DFT-PBE run on Cs2SiSe4 (C2/m, No. 12) finished: net magnetic moment μ = 0.0 μB per atom
DFT-r2SCAN run on GdPdHg (P-62m, No. 189) finished: net magnetic moment μ = 2.5 μB per atom